Calculated properties

| Compound | Symmetry | Method | Result | observed |
|---|---|---|---|---|
| lead(II) oxide (PbO) | Fm-3m, no. 225 | DFT (PBEsol) | compression modulus 99 GPa | PbO (phase not stated): bulk modulus 23.1 GPa |
| MnCr2F12 | I-42d, no. 122 | PBE+U | highest spin moment of any atom 4.620 μ_B | - |
| SnHfSi2O8 | I-4m2, no. 119 | HSE06@PBE | calculated energy band gap 4.4 eV | - |
| ZrHfCo4Si4 | Cmmm, no. 65 | DFT (PBEsol) | electronic density of states near the Fermi level (within about 0.2 eV) 0.533 states/eV per atom | - |